With TM, we obtain for La₃Rh₂In₃ (P6̄2m) a volume of 25 Å3/atom.